Computed values

Calculations on an In atom (neighbours O at 2.05, 2.17, 2.20, 2.22 and 2.26 Å; nearest metal Zn at 3.29 Å; 2.57 Å from the defect) at interstitial H (charge +1; as a hydroxyl; nearest metals In at 2.5 Å, In at 2.6 Å, Ga at 2.6 Å, Zn at 2.7 Å and In at 2.7 Å) in In-Ga-Zn oxide (amorphous, 2:1:3 metal atomic ratio) with LAK ΔSCF on r2SCAN geometries (remark: not checked against measurements; a learned potential made the glass; without the cell's charged background, about 0.2 eV higher per unit of positive charge) yield an indium 3d core-level binding energy minus its mean value in the film without defects of 0.41 eV.